First-principles data

## amorphous InGaZnO_x (In/Ga/Zn molar ratio 2/1/3), In atom (bonded to 6 O at 2.17 to 2.38 Å), defect-free, melt-quenched sample 2
r2SCAN meta-GGA results
remark: such values missed their lab check, which had only other elements; a learned potential made the glass
¹¹⁵In quadrupolar coupling constant C_Q: 131 MHz
EFG asymmetry parameter η: 0.46

## amorphous In-Ga-Zn oxide (In:Ga:Zn = 1:3:2), In atom (bonded to 5 O at 2.02 to 2.33 Å), defect-free, quenched sample 1
r2SCAN with semicore states results
remark: such values missed their lab check, which had only other elements; a learned potential made the glass
¹¹⁵In quadrupolar coupling constant C_Q: -346 MHz

## amorphous InGaZnO_x (In/Ga/Zn molar ratio 10/1/1), In atom (with a share of the trapped electrons; neighbours O at 2.20, 2.20, 2.25 and 2.31 Å; nearest metal In at 2.99 Å; 1.68 Å from the defect) at an O vacancy (charge 0; the missing O was bonded to 3 In; nearest metals In at 1.7 Å, In at 2.1 Å, In at 2.1 Å, In at 3.1 Å and In at 3.6 Å)
LAK on r2SCAN geometries results
remark: such values missed their lab check, which had only other elements; a learned potential made the glass
¹¹⁵In quadrupolar coupling constant C_Q: 238 MHz
EFG asymmetry parameter η: 0.78

## amorphous In-Zn mixed oxide with a molar In-to-Zn ratio of 1:3, In atom (bonded to 5 O; 3.87 Å from the defect) at an O vacancy holding one H (charge -1; as H on metal; the missing O was bonded to 2 In and 2 Zn; nearest metals Zn at 1.8 Å, In at 2.0 Å, In at 2.3 Å, Zn at 2.4 Å and Zn at 3.3 Å)
LAK on r2SCAN geometries results
remark: such values missed their lab check, which had only other elements; a learned potential made the glass; it may ionize in a larger cell; metals trap two of the electrons, and in HSE06 such forms are almost never as stable as charge +1
¹¹⁵In quadrupolar coupling constant C_Q: 83 MHz

## amorphous InGaZnO_x (In/Ga/Zn molar ratio 4/2/3), In atom (bonded to 6 O at 2.10 to 2.46 Å), defect-free, melt-quenched sample 2
HSE06 on r2SCAN geometries results
remark: such values missed their lab check, which had only other elements; a learned potential made the glass
¹¹⁵In quadrupolar coupling constant C_Q: -215 MHz

## amorphous In-Ga mixed oxide with a molar In-to-Ga ratio of 3:1, In atom (bonded to 5 O; to 6 O without the defect; 2.49 Å from the defect) at an O vacancy holding one H (charge -1; as H on metal; the missing O was bonded to 3 In and 1 Ga; nearest metals Ga at 1.6 Å, In at 2.3 Å, In at 2.6 Å, In at 3.0 Å and In at 3.6 Å)
HSE06 on r2SCAN geometries results
remark: such values missed their lab check, which had only other elements; a learned potential made the glass; it may ionize in a larger cell; metals trap two of the electrons, and in HSE06 such forms are almost never as stable as charge +1
¹¹⁵In quadrupolar coupling constant C_Q: 290 MHz

## low-density a-InGaZnO4 (ρ = 4.75 g/cm³), In atom (bonded to 4 O at 2.02 to 2.12 Å), defect-free, melt-quenched sample 3
r2SCAN meta-GGA results
remark: such values missed their lab check, which had only other elements; a learned potential made the glass; the sign means little, as η is near 1
¹¹⁵In quadrupolar coupling constant C_Q: 266 MHz
EFG asymmetry parameter η: 0.93

## amorphous In-Ga-Zn oxide (In:Ga:Zn = 4:1:1), In atom (bonded to 6 O; 2.95 Å from the defect) at interstitial H (charge -1; as H on metal; nearest metals In at 1.9 Å, In at 2.1 Å, In at 2.9 Å, In at 3.0 Å and Zn at 3.4 Å)
HSE06 on r2SCAN geometries results
remark: such values missed their lab check, which had only other elements; a learned potential made the glass; usually not the lowest form at this charge
¹¹⁵In quadrupolar coupling constant C_Q: -151 MHz

## amorphous InGaZnO_x (In/Ga/Zn molar ratio 1/1/2), In atom (neighbours O at 2.08, 2.09, 2.23 and 2.37 Å; H at 1.73 Å; nearest metal Zn at 2.87 Å; 1.73 Å from the defect) at an O vacancy holding two H (charge 0; as two H on metals; the missing O was bonded to 1 In and 3 Zn; nearest metals Zn at 1.8 Å, In at 2.1 Å, Zn at 2.1 Å, Zn at 2.6 Å and Zn at 3.5 Å)
LAK on r2SCAN geometries results
remark: such values missed their lab check, which had only other elements; a learned potential made the glass
¹¹⁵In quadrupolar coupling constant C_Q: -337 MHz
EFG asymmetry parameter η: 0.73

## amorphous InGaZnO_x (In/Ga/Zn molar ratio 5/1/6), In atom (bonded to 6 O at 2.10 to 2.35 Å) (the higher in coupling of 2 such), defect-free, melt-quenched sample 2
r2SCAN meta-GGA results
remark: such values missed their lab check, which had only other elements; a learned potential made the glass
¹¹⁵In quadrupolar coupling constant C_Q: 260 MHz
EFG asymmetry parameter η: 0.12

## In2O3 with an amorphous structure, In atom (bonded to 5 O; 2.54 Å from the defect) at interstitial H (charge +1; as a hydroxyl; nearest metals In at 2.5 Å, In at 2.5 Å, In at 2.7 Å, In at 2.8 Å and In at 2.9 Å)
HSE06 on r2SCAN geometries results
remark: such values missed their lab check, which had only other elements; a learned potential made the glass
¹¹⁵In quadrupolar coupling constant C_Q: -114 MHz

## amorphous InGaZnO_x (In/Ga/Zn molar ratio 3/1/2), In atom (bonded to 6 O at 2.02 to 2.52 Å), defect-free, melt-quenched sample 1
LAK on r2SCAN geometries results
remark: such values missed their lab check, which had only other elements; a learned potential made the glass
¹¹⁵In quadrupolar coupling constant C_Q: -253 MHz

## amorphous InGaZnO_x (In/Ga/Zn molar ratio 2/1/1), In atom (bonded to 5 O; 3.32 Å from the defect) at an O vacancy (charge +2; the missing O was bonded to 1 In and 2 Ga; nearest metals In at 2.1 Å, Ga at 2.6 Å, Ga at 2.7 Å, Zn at 3.2 Å and In at 3.3 Å)
r2SCAN meta-GGA results
remark: such values missed their lab check, which had only other elements; a learned potential made the glass
¹¹⁵In quadrupolar coupling constant C_Q: 208 MHz
EFG asymmetry parameter η: 0.68

## amorphous InGaZnO_x (In/Ga/Zn molar ratio 3/1/1), In atom (bonded to 5 O at 2.06 to 2.35 Å), defect-free, melt-quenched sample 4
HSE06 on r2SCAN geometries results
remark: such values missed their lab check, which had only other elements; a learned potential made the glass
¹¹⁵In quadrupolar coupling constant C_Q: -306 MHz

## amorphous InGaZnO_x (In/Ga/Zn molar ratio 2/2/1), In atom (bonded to 6 O at 2.06 to 2.36 Å), defect-free, melt-quenched sample 7
LAK on r2SCAN geometries results
remark: such values missed their lab check, which had only other elements; a learned potential made the glass; the sign means little, as η is near 1
¹¹⁵In quadrupolar coupling constant C_Q: -281 MHz

## amorphous In-Zn oxide (In:Zn = 2:1), In atom (bonded to 4 O and 1 H; to 5 O without the defect; 1.88 Å from the defect) at an O vacancy holding two H (charge 0; as two H on metals; the missing O was bonded to 2 In and 2 Zn; nearest metals In at 2.1 Å, Zn at 2.2 Å, Zn at 2.3 Å, In at 2.3 Å and Zn at 3.3 Å)
r2SCAN meta-GGA results
remark: such values missed their lab check, which had only other elements; a learned potential made the glass
¹¹⁵In quadrupolar coupling constant C_Q: 260 MHz
EFG asymmetry parameter η: 0.34

## amorphous InGaZnO_x (In/Ga/Zn molar ratio 2/1/2), In atom (bonded to 6 O; 2.62 Å from the defect) at an O vacancy holding one H (charge +1; as H on metal; the missing O was bonded to 2 In and 2 Zn; nearest metals Zn at 1.8 Å, Zn at 1.9 Å, In at 2.2 Å, In at 2.6 Å and Ga at 3.4 Å)
HSE06 on r2SCAN geometries results
remark: such values missed their lab check, which had only other elements; a learned potential made the glass
¹¹⁵In quadrupolar coupling constant C_Q: 228 MHz

## amorphous InGaZnO_x (In/Ga/Zn molar ratio 2/3/1), In atom (bonded to 6 O; 3.63 Å from the defect) at an O vacancy holding one H (charge -1; as H on metal; the missing O was bonded to 1 In and 2 Ga; nearest metals Ga at 2.0 Å, In at 2.1 Å, Ga at 2.2 Å, Ga at 2.6 Å and Ga at 3.4 Å)
LAK on r2SCAN geometries results
remark: such values missed their lab check, which had only other elements; a learned potential made the glass; it may ionize in a larger cell; metals trap two of the electrons, and in HSE06 such forms are almost never as stable as charge +1
¹¹⁵In quadrupolar coupling constant C_Q: -104 MHz

## amorphous In-Zn mixed oxide with a molar In-to-Zn ratio of 5:1, In atom (bonded to 6 O; 3.99 Å from the defect) at interstitial H (charge -1; as a hydroxyl; nearest metals In at 2.7 Å, In at 2.8 Å, In at 2.8 Å, In at 2.8 Å and In at 2.9 Å)
HSE06 on r2SCAN geometries results
remark: such values missed their lab check, which had only other elements; a learned potential made the glass; metals trap two of the electrons, and in HSE06 such forms are almost never as stable as charge +1; includes a lasting rearrangement of the glass
¹¹⁵In quadrupolar coupling constant C_Q: -182 MHz

## amorphous In-Zn mixed oxide with a molar In-to-Zn ratio of 1:2, In atom (bonded to 5 O; 2.93 Å from the defect) at interstitial H (charge +1; as a hydroxyl; nearest metals Zn at 2.3 Å, In at 2.6 Å, In at 2.8 Å, In at 2.9 Å and Zn at 3.2 Å)
r2SCAN meta-GGA results
remark: such values missed their lab check, which had only other elements; a learned potential made the glass
¹¹⁵In quadrupolar coupling constant C_Q: -82 MHz
EFG asymmetry parameter η: 0.86

## amorphous In-Ga oxide (In:Ga = 2:1), In atom (bonded to 6 O at 2.12 to 2.28 Å) (the higher in coupling of 2 such), defect-free, quenched sample 1
LAK on r2SCAN geometries results
remark: such values missed their lab check, which had only other elements; a learned potential made the glass
¹¹⁵In quadrupolar coupling constant C_Q: 137 MHz

## amorphous InGaZnO_x (In/Ga/Zn molar ratio 1/3/6), In atom (bonded to 5 O; 3.85 Å from the defect) at an O vacancy (charge +2; the missing O was bonded to 1 Ga and 3 Zn; nearest metals Zn at 2.2 Å, Ga at 2.5 Å, Zn at 2.6 Å, Zn at 2.7 Å and Zn at 3.4 Å)
LAK on r2SCAN geometries results
remark: such values missed their lab check, which had only other elements; a learned potential made the glass; the sign means little, as η is near 1
¹¹⁵In quadrupolar coupling constant C_Q: 194 MHz